Calculations on a C atom (in C5H7O2; bonded to H and 2 C) of reacted acetylacetone (enol) (split into C5H7O2 (on Si) and H (on O)) on amorphous SiO₂ after drying, with 1.4 free OH/nm² and exposed, strained Si centers (coverage 0.69 × 10¹⁴ cm⁻²) with r²SCAN on r²SCAN+rVV10 geometries (remark: one small patch, and a learned potential made the glass; the surface is metastable, as it has a lower form; other products may be lower) yield a ground-state QTAIM charge of C of 0.11 e, a Bader charge of C with the core hole (hole charge included) of -1.26 e and a Bader electrons gained by the adsorbate upon core-hole creation (overestimates the charge transfer) of 0.12.
Calculations on a C atom (bonded to H, 2 C and Ru; C-C 1.42 to 1.51 Å, C-Ru 2.21 Å; one of 3 alike) of intact adsorbed (benzene)(1,3-cyclohexadiene)ruthenium on O-precovered Ru(0001) (0.25 ML, hcp sites, 2×2) (coverage 0.99 × 10¹⁴ cm⁻²) with r²SCAN on r²SCAN+rVV10 geometries yield a ground-state QTAIM charge of C of -0.05 e and a spread of the C 1s initial-state shifts across like atoms (highest minus lowest) of 0.40 eV.
Calculations on a C atom (in C2H6In; bonded to 3 H and In; one of 2 alike) of reacted InMe3 (split into C2H6In (on F) and CH3 (on Hf)) on fluorinated monoclinic HfO2(-111), with 18.3 F per nm² (coverage 0.76 per nm²) with r²SCAN on r²SCAN+rVV10 geometries (remark: the surface is metastable, as it has a lower form; other products may be lower) yield a ground-state QTAIM charge of C of -0.39 e, a Bader charge of C with the core hole (hole charge included) of -1.20 e and a Bader electrons gained by the adsorbate upon core-hole creation (overestimates the charge transfer) of 0.11.
Calculations on a C atom (in CH3; bonded to 3 H, and to Si of the surface) of reacted AlMe2(OiPr) (split into C4H10AlClO (with Cl from the slab, with no bond to the surface) and CH3 (on Si)) on Si(100)-(2×1), with one Cl on each dimer atom (coverage 0.85 per nm²) with r²SCAN on r²SCAN+rVV10 geometries (remark: other products may be lower) yield a ground-state QTAIM charge of C of -0.79 e, a Bader charge of C with the core hole (hole charge included) of -1.44 e and a Bader electrons gained by the adsorbate upon core-hole creation (overestimates the charge transfer) of 0.30.